DFT results

ordered Ge0.5Si0.5As (Cm, No. 8) by r2SCAN -> density 4.23 g/cc, E_compound − E_competing phases 1 meV atom⁻¹, atomisation energy per atom 3.65 eV per atom
ZnSc26N27 (Fm-3m, No. 225) by r2SCAN -> density 4.37 g/cc, E_compound − E_competing phases 28 meV atom⁻¹, atomisation energy per atom 6.43 eV per atom, electronic density of states at the Fermi level N(E_F) 0.11 per eV per atom
Cu2MgO4 (P2/m, No. 10) by r2SCAN+U -> density 4.12 g/cc, E_compound − E_competing phases 173 meV atom⁻¹
Sc3BeB3S (P3m1, No. 156) by r2SCAN -> density 3.46 g/cc, E_compound − E_competing phases 115 meV atom⁻¹, atomisation energy per atom 5.65 eV per atom, electronic density of states at the Fermi level N(E_F) 0.45 per eV per atom
Zn3SnGeTe5 (R3m) by r2SCAN+rVV10 -> density 5.87 g/cc, E_compound − E_competing phases 31 meV atom⁻¹, atomisation energy per atom 2.85 eV per atom
CaGdCo4As4 (P4/mmm, No. 123) by r2SCAN -> density 7.60 g/cc, E_compound − E_competing phases 38 meV atom⁻¹, atomisation energy per atom 4.29 eV per atom, electronic density of states at the Fermi level N(E_F) 0.40 per eV per atom
MgIr8Al7 (P4/mmm, No. 123) by r2SCAN -> density 13.45 g/cc, E_compound − E_competing phases -5 meV atom⁻¹, atomisation energy per atom 6.25 eV per atom, electronic density of states at the Fermi level N(E_F) 0.10 per eV per atom
La3Mg (P63/mmc, No. 194) by r2SCAN -> density 5.40 g/cc, E_compound − E_competing phases 34 meV atom⁻¹, atomisation energy per atom 3.42 eV per atom, electronic density of states at the Fermi level N(E_F) 1.28 per eV per atom
Sc2O (C2/c, No. 15) by PBEsol -> density 3.88 g/cc, E_compound − E_competing phases 27 meV atom⁻¹, electronic density of states at the Fermi level N(E_F) 0.58 per eV per atom
BaCu6O4 (P21/c, No. 14) by r2SCAN+U -> density 6.08 g/cc
TlAuS (P42/nmc, No. 137) by r2SCAN -> density 8.73 g/cc, E_compound − E_competing phases 39 meV atom⁻¹, atomisation energy per atom 3.12 eV per atom
ordered K1.5Na1.5Bi (P4/nmm, No. 129) by r2SCAN+rVV10 -> density 3.93 g/cc, E_compound − E_competing phases 7 meV atom⁻¹, atomisation energy per atom 1.93 eV per atom
Hf2Pt2InSb (P-4m2) by PBEsol -> density 12.98 g/cc, E_compound − E_competing phases 12 meV atom⁻¹
Ba8CuZnGa2N8 (P-1, No. 2) by optB86b-vdW -> density 5.59 g/cc, electronic density of states at the Fermi level N(E_F) 0.225 per eV per atom
ZnSiSb2 (I-42d) by r2SCAN+rVV10 -> density 5.16 g/cc, atomisation energy per atom 3.02 eV per atom
Li3Nd2(BO3)3 (P21/c, No. 14) by r2SCAN+rVV10 -> density 4.66 g/cc, E_compound − E_competing phases -2 meV atom⁻¹
ThPaGeTe (P4/nmm, No. 129) by r2SCAN -> density 10.53 g/cc, E_compound − E_competing phases 276 meV atom⁻¹, atomisation energy per atom 5.32 eV per atom, electronic density of states at the Fermi level N(E_F) 0.93 per eV per atom
Sr2YSb3Te8 (C2/m, No. 12) by r2SCAN+rVV10 -> density 5.35 g/cc, E_compound − E_competing phases 101 meV atom⁻¹, atomisation energy per atom 3.45 eV per atom
ZrAg2 (P6/mmm, No. 191) by r2SCAN -> density 9.13 g/cc, E_compound − E_competing phases 19 meV atom⁻¹, atomisation energy per atom 3.87 eV per atom, electronic density of states at the Fermi level N(E_F) 0.66 per eV per atom
Ni2FeS2 (C2, No. 5) by r2SCAN -> density 5.71 g/cc, E_compound − E_competing phases 85 meV atom⁻¹, atomisation energy per atom 4.34 eV per atom, electronic density of states at the Fermi level N(E_F) 0.45 per eV per atom
CeTiN2 (R-3m, No. 166) by r2SCAN -> density 7.39 g/cc, E_compound − E_competing phases 106 meV atom⁻¹, atomisation energy per atom 6.27 eV per atom, electronic density of states at the Fermi level N(E_F) 0.48 per eV per atom
Pb2Re2O9 (I-4, No. 82) by r2SCAN -> density 5.97 g/cc, E_compound − E_competing phases 17 meV atom⁻¹, atomisation energy per atom 5.21 eV per atom
Ba3WO6 (P-1, No. 2) by r2SCAN+U -> density 6.93 g/cc, E_compound − E_competing phases 12 meV atom⁻¹
BeGaNS (P3m1, No. 156) by r2SCAN -> density 4.09 g/cc, E_compound − E_competing phases 70 meV atom⁻¹, atomisation energy per atom 4.48 eV per atom